Calculations on monoclinic Ni₂NbTe₂Se [P2₁/m] with r²SCAN+rVV10 yield an absorption cross section per unit volume of a small sphere in water from 400 to 700 nm of 12 μm²/μm³ and an absorption cross section per unit volume of a small sphere in water from 700 to 1350 nm of 4.0 μm²/μm³.

Calculations on rhombohedral PuThP₂ [R3̄m] with r2SCAN yield a phosphorus 3p occupation number per atom of 3.6 and a centre of gravity of the occupied P 3p states with respect to the Fermi energy of -2.88 eV.

Calculations on orthorhombic Pd₃Ni₂Ti₃ [Immm] with r2SCAN yield a volume per atom of 14.1 A^3/atom.

With r2SCAN, we obtain for hexagonal Sc₂AsSe [P6₃/mmc] an unscreened plasma energy of the conduction electrons of 3.60 eV, a smallest principal Drude plasma energy ħω_p of 2.03 eV, a lowest plasmon frequency of 10.45 eV, a solar absorptance of an opaque sample of 61 %, a visible light transmittance of a 10 nm film of 49 % and a width of the hyperbolic region of 0.48 eV.

With r2SCAN, we obtain for monoclinic IrFeTe₄ [P2₁/c] a Fe-projected spin moment magnitude from a calculation with spin-orbit coupling of 2.83 μ_B and a net spin magnetic moment including spin–orbit interaction of 2.84 μB per formula unit.

With r2SCAN, we obtain for hexagonal Hf₄AlN₂S [P6̄m2] an absorption cross section per unit volume of a small sphere in water from 400 to 700 nm of 15 μm²/μm³ and an absorption cross section per unit volume of a small sphere in water from 700 to 1350 nm of 5.6 μm²/μm³.

Calculations on Ti3TaCo4 [R-3m] with r2SCAN yield a ⟨q_Bader⟩(Ti) of 1.34 e, a ⟨q_Bader⟩(Ta) of 0.77 e and a ⟨q_Bader⟩(Co) of -1.19 e.

Calculations on monoclinic TlPtFr [C2/m] with r2SCAN yield an unscreened plasma energy of the conduction electrons of 2.40 eV, a smallest principal Drude plasma energy ħω_p of 1.93 eV, a solar absorptance of an opaque sample of 57 %, a visible light transmittance of a 10 nm film of 39 %, a width of the hyperbolic region of 0.00 eV and a mean interband ε″ (800–2500 nm) of 16.

With r2SCAN, we obtain for Sc4CoRh2Ga [R-3m] a NN Sc–Co separation of 2.72 Å, a NN Sc–Rh separation of 2.74 Å and a NN Sc–Ga separation of 2.83 Å.

Calculations on hexagonal FeB₃F₁₂ [P6₃/m] with r²SCAN+U+rVV10 yield a volume per atom of 11.1 A^3/atom.

With r2SCAN, we obtain for monoclinic Mg₂PuCe₆ [C2/m] a cerium 5d occupation number per atom of 2.5, a centre of gravity of the occupied Ce 5d states with respect to the Fermi energy of -1.50 eV, a cerium 4f occupation number per atom of 1.1, a centre of gravity of the occupied Ce 4f states with respect to the Fermi energy of -0.71 eV, a plutonium 6d occupation number per atom of 2.1 and a centre of gravity of the occupied Pu 6d states with respect to the Fermi energy of -2.17 eV.

Calculations on monoclinic ZrSe₃O₉ [Cc] with r2SCAN yield a zirconium 4d occupation number per atom of 1.7, a DOS-weighted average of E − E_VBM over occupied Zr 4d states of -3.88 eV, a selenium 4p occupation number per atom of 1.8, a DOS-weighted average of E − E_VBM over occupied Se 4p states of -5.14 eV, an oxygen 2p occupation number per atom of 4.8 and a DOS-weighted average of E − E_VBM over occupied O 2p states of -2.61 eV.

With r2SCAN, we obtain for orthorhombic Zn₆Sc₅La [Immm] an electric field gradient (EFG) Vzz at lanthanum nuclei of -5.10 ×10²¹ V/m², a ηQ(La) of 0.11, an abs(CQ) for La of 25.4 MHz and a highest nuclear quadrupole resonance frequency of lanthanum of 5.44 MHz.

With r2SCAN, we obtain for monoclinic Al₂Au₃Pd₄ [C2/m] a colour parameter L* of 81, a CIE a* of 0.00, a CIELAB b* (+ yellow, − blue) of 9 and a C* value in CIELAB color space of 9.

Calculations on monoclinic HfCuRbSe₃ [P2₁/m] with r²SCAN+rVV10 shifted to the HSE06 gap yield a refractive index for 589 nm light polarised at an angle of 27° to the a-axis of 2.59, a n (λ = 589 nm, E at 50° to c) of 3.08 and a refractive index along the b axis at 589 nm of 3.16.

With r2SCAN, we obtain for trigonal TlAs₃O₈ [P3̄] a ΔEf of -1.22 eV/atom.

Calculations on orthorhombic Bi₃Cs₂ [Fmmm] with r²SCAN+rVV10 yield a smallest bismuth–bismuth separation d_min of 2.97 Å and a NN Cs–Bi separation of 4.01 Å.

With r2SCAN, we obtain for Hf2NiZn [P4/mmm] a density of states at the Fermi level with spin-orbit coupling of 0.72 per eV per atom and a cohesive energy per atom with spin-orbit coupling (SOC) of 4.81 eV/atom.

With r²SCAN+U, we obtain for monoclinic Fe₄LuBaO₇ [P2₁] a total magnetic moment per atom of 0.08 μB per atom.

With r2SCAN, we obtain for monoclinic Be₂CdK₂S₄ [C2/m] an electron DOS effective mass of 4.0 mₑ, an effective density of states at the conduction band edge at room temperature of 2e+20 cm⁻³, an energy difference between the first and second conduction bands of 1.13 eV, an effective hole mass of 0.88 mₑ, a hole density-of-states effective mass of 2.1 mₑ and an effective valence band density of states (300 K) of 7.5e+19 cm⁻³.

Calculations on SrPdGa3 [Cmcm] with r2SCAN yield a volume per atom of 20.1 A^3/atom.

With r²SCAN+rVV10, we obtain for KPb2YBr8 [P2/m] a calculated minimum vertical band gap in the presence of SOC of 2.78 eV.

With r2SCAN, we obtain for hexagonal V₅P₃N [P6₃/mcm] an electric field gradient (EFG) Vzz at phosphorus nuclei of 5.78 ×10²¹ V/m², a ηQ(P) of 0.48, an electric field gradient (EFG) Vzz at nitrogen nuclei of -0.49 ×10²¹ V/m², a ηQ(N) of 0.00, an abs(CQ) for N of 0.242 MHz and a highest nuclear quadrupole resonance frequency of nitrogen of 0.181 MHz.

With r2SCAN, we obtain for orthorhombic AuCu₄Pt [Pmmm] a volume per atom of 13.2 A^3/atom.

Calculations on Ag2ZnF8 [P4/mcc] with r²SCAN shifted to the HSE06 gap yield a RI (long-wavelength limit) of 1.84, a high-frequency dielectric constant ε∞ of 3.37, a real refractive index (589 nm) of 1.92, an optical anisotropy Δn in the long-wavelength limit of 0.189, a refractive-index anisotropy at 589 nm of 0.220 and a νd of 13.

Calculations on CdV3O7 [Pnma] with HSE06 yield a calculated smallest valence-to-conduction band separation at the same k-point of 3.45 eV.

Calculations on ZnBeS2 [Pmn21] with r2SCAN yield a stiffness coefficient c44 of 65.7 GPa, a stiffness coefficient c55 of 63.1 GPa and a stiffness coefficient c66 of 32.6 GPa.

Calculations on Ba3Ge6O9N4 [P3] with r2SCAN yield a shear modulus μ of 40.8 GPa, a Young's modulus (Y) of 104 GPa, a Poisson's ratio of 0.27, a density of 5.07 g/cm3, a bulk modulus of 73.5 GPa and a universal elastic anisotropy index of 0.73.

With r2SCAN, we obtain for orthorhombic Pd₂Sc₇Se₂ [Imm2] an intraband plasma frequency of 2.05 eV, a root-mean-square Fermi velocity of 1.97 ×10⁵ m/s, a ρ0λ product of 24.8 ×10⁻¹⁶ Ω m², a minimum plasma frequency of 0.89 eV, a maximum Drude plasma frequency of 3.22 eV and a ρλ along the most favorable axis of 10.5 ×10⁻¹⁶ Ω m².

Calculations on rhombohedral Au₄GeP₁₀ [R3m] with r2SCAN yield an unscreened plasma energy of the conduction electrons of 2.06 eV, a smallest principal Drude plasma energy ħω_p of 1.93 eV, a lowest plasmon frequency of 18.84 eV, a solar absorptance of an opaque sample of 58 %, a visible light transmittance of a 10 nm film of 29 % and a width of the hyperbolic region of 0.00 eV.

With r²SCAN shifted to the HSE06 gap, we obtain for orthorhombic Lu₂PbS₄ [Pnma] a RI (long-wavelength limit) of 2.65, a high-frequency dielectric constant ε∞ of 7.04, a real refractive index (589 nm) of 2.84, an optical anisotropy Δn in the long-wavelength limit of 0.017, a refractive-index anisotropy at 589 nm of 0.013 and a νd of 12.

With r2SCAN, we obtain for rhombohedral ordered Ba₀.₇₅Ca₀.₂₅Pd₂ [R3m] a wavelength at the reflectance minimum of 450 nm and a minimum reflectance of the dip of 42 %.